DFT results

At the HSE level, SrCa5Ge2O2 (I4/mmm) shows a conduction-band effective mass of 0.06 m₀. According to GAM, Al4PAs2Sb (P-42m) has a conduction-band effective mass of 0.18 m₀. According to r²SCAN, Rb₂AsBr₅ (I4mm, tetragonal) has a conduction-band effective mass of 0.67 m₀. At the AM05 level, AsPZn (I2<sub>1</sub>2<sub>1</sub>2<sub>1</sub>) shows a conduction-band effective mass of 0.21 m₀.